Calculated properties

According to r2SCAN+rVV10, Tl2AgCuSe4 [I-4] has a g(E_F) of 0.015 per eV per atom.
According to r2SCAN+rVV10, C11H10N4O3 [P-1] has a bulk modulus of 18 GPa.
At the r2SCAN level, La4PNS2 [P2/m] shows a bulk modulus of 88 GPa.
At the r2SCAN level, FePt2 [Immm] shows a mean Bader charge on iron atoms of 0.90 e and a mean Bader charge on platinum atoms of -0.45 e.
According to r2SCAN+U, FeGe2O4 [Imma] has a mean Bader atomic volume of iron of 12.7 Å³, a mean Bader atomic volume of germanium of 9.8 Å³ and a mean Bader atomic volume of oxygen of 12.6 Å³.
According to r2SCAN, YbNiGa [Pnma] has a bare conduction-electron plasma energy E_p of 3.28 eV, a minimum principal-axis bare plasma energy ħω_p,min of 2.37 eV, a ħω of the lowest plasmon of 14.10 eV, a LSPR quality factor −ε′/ε″ (λ = 633 nm) of 0.24, a solar absorptance α_s (opaque) of 37 % and a T_vis of a 10 nm film of 26 %.
At the r2SCAN level, Y3Co4Si4 [I-43m] shows an Y 4d PDOS per atom integrated over occupied states of 2.2, a band center ε_4d − E_F of occupied Y states of -2.98 eV, a Co 3d PDOS per atom integrated over occupied states of 7.9, a band center ε_3d − E_F of occupied Co states of -2.29 eV, a Si 3p PDOS per atom integrated over occupied states of 3.0 and a band center ε_3p − E_F of occupied Si states of -3.50 eV.
According to r2SCAN, Ni8GeP2 [Immm] has a reflectance at a wavelength of 450 nm of 46 %, a reflectance at a wavelength of 550 nm of 55 %, a reflectance at a wavelength of 633 nm of 60 % and a reflectance at a wavelength of 650 nm of 61 %.
According to r2SCAN+rVV10, FrCuNpSe3 [Cmcm] has a spacing between the uppermost valence band and the next one of like spin of 0.01 eV.
At the r2SCAN level, Sc2AuGa [Fm-3m] shows a mean Bader atomic volume of scandium of 11.5 Å³, a mean Bader atomic volume of gold of 29.2 Å³ and a mean Bader atomic volume of gallium of 24.6 Å³.
According to r2SCAN, Ca3V2O3S4 [P63] has a J_s of 0.11 T.
At the HSE06 level, Ca2MgH6 [P-3m1] shows a calculated smallest direct band-gap energy E_g,dir of 3.64 eV and a bandgap calculated with spin–orbit coupling (SOC) of 2.93 eV.
According to r2SCAN, Nb12RuSn3 [Pmmm] has a mean Bader atomic volume of niobium of 16.9 Å³, a mean Bader atomic volume of ruthenium of 21.4 Å³ and a mean Bader atomic volume of tin of 22.3 Å³.
According to r2SCAN, Hf2Al6Ge [C2/m] has a N_5d(E_F) of Hf in states/(eV·Hf atom) of 0.73, a N_3p(E_F) of Al in states/(eV·Al atom) of 0.25, a N_4s(E_F) of Ge in states/(eV·Ge atom) of 0.014 and a N_4p(E_F) of Ge in states/(eV·Ge atom) of 0.15.
According to r2SCAN, CrCoNi3 [P21/m] has a ħω_p of 2.85 eV, an RMS Fermi velocity of 1.91 ×10⁵ m/s, a ρ_0 × λ of 14.3 ×10⁻¹⁶ Ω m², a smallest intraband plasma frequency of 2.43 eV, a maximum Drude plasma frequency of 3.06 eV and an electrical resistivity times electron mean free path (ρ·λ) for transport along the best axis of 11.9 ×10⁻¹⁶ Ω m².
At the r2SCAN level, RbSr4(BO3)3 [Ama2] shows a slope of E_g versus pressure of 74.7 meV/GPa, a calculated dE_g/d ln V of -6.26 eV, a calculated direct-gap volume deformation potential a_V of -6.15 eV and a bulk modulus of 83.8 GPa.
At the r2SCAN+rVV10 level, Ba3Cd2As4 [C2/m] shows an electric field gradient V_zz at Cd of -4.12 ×10²¹ V/m² and a η of the EFG at Cd of 0.80.
According to r2SCAN, BaF2 [P-62m] has a B/G ratio of 2.49, a P-wave velocity V_P of 4.38 km/s, a transverse elastic wave velocity v_t of 2.24 km/s, a v_m of 2.51 km/s, a T_Debye of 287 K and a minimum lattice thermal conductivity κ_min of 0.72 W/mK. In the lab, BaF2 (cubic, Fm-3m) shows a Debye temperature of 282 K. In the lab, BaF2 (fluorite, Fm-3m) shows a longitudinal speed of sound of 4.342 km/s (298 K, Hill average, pulse superposition) and a transverse speed of sound of 2.284 km/s (298 K, Hill average, pulse superposition).
At the r2SCAN+rVV10 level, NbPo2 [R3m] shows a N_4d(E_F) of Nb in states/(eV·Nb atom) of 0.42 and a N_6p(E_F) of Po in states/(eV·Po atom) of 0.093.
At the HSE06 level, SnN2S2 [C2/m] shows a calculated electronic band gap of 2.5 eV.
At the r2SCAN level, ZnSc2F8 [C2/m] shows an E_hull of 35 meV/atom, an E_coh per atom of 5.27 eV/atom and a ρ of 3.83 g/cc.
According to r2SCAN, MnPdPtAl [F-43m] has a size of the spin moment per manganese atom with spin-orbit interaction included of 4.04 μB.
According to r2SCAN+rVV10, Hg2SeIBr [C2/m] has an atomic volume of 33 Å3/atom.
At the r2SCAN level, V4GaC2 [Cmcm] shows a shear modulus of elasticity of 118 GPa, a Young's modulus of 301 GPa, a lateral contraction ratio ν of 0.27, a ρ of 6.31 g/cc, a bulk modulus of 217 GPa and a universal anisotropic index of 0.65.
At the r2SCAN level, LaCu2Si [R-3m] shows a shear modulus of elasticity of 42.1 GPa, a Young's modulus of 110 GPa, a lateral contraction ratio ν of 0.31, a ρ of 6.59 g/cc, a bulk modulus of 92.7 GPa and a universal anisotropic index of 0.79.
At the r2SCAN level, RhCuGe [P4/nmm] shows a N_4d(E_F) of Rh in states/(eV·Rh atom) of 0.16, a N_3d(E_F) of Cu in states/(eV·Cu atom) of 0.041, a N_4s(E_F) of Ge in states/(eV·Ge atom) of 0.033 and a N_4p(E_F) of Ge in states/(eV·Ge atom) of 0.15.
According to r2SCAN, La2Y2Si2O [I4/mmm] has a lightness in the CIE L*a*b* color space of 71, a CIELAB red-green coordinate a* of 3, a CIELAB b* of 2 and a CIELAB chroma of 3.
At the r2SCAN level, Mn4Co8GeSi3 [R-3m] shows a J_s of 1.32 T and a spin polarisation P(E_F) of 100 %.
At the r2SCAN level, Ag3Bi3AlS8 [R-3m] shows an interband contribution to ε_2 at 3 eV of 20 and an interband contribution to ε_2 at 5 eV of 5.6.
According to r2SCAN, HfCu [P4mm] has a net spin moment of 0.0 μB per atom.
According to r2SCAN, ScNiCuSn [F-43m] has a shear modulus of elasticity of 50.0 GPa, a Young's modulus of 133 GPa, a lateral contraction ratio ν of 0.33, a ρ of 7.66 g/cc, a bulk modulus of 127 GPa and a universal anisotropic index of 1.6.
According to r2SCAN+U+rVV10 shifted to the HSE06 gap, RaFeCl4 [I4122] has an optical absorption edge at 1 μm⁻¹ (direct transitions only) of 4.04 eV, a calculated offset of the absorption onset above the band gap of 0.39 eV, an optical absorption edge at 10 μm⁻¹ (direct transitions only) of 5.53 eV, an α at 589 nm (direct transitions only) of 0.00 per μm and a photovoltaic efficiency limit of a 0.5 μm film from direct optical transitions of 0.0 %.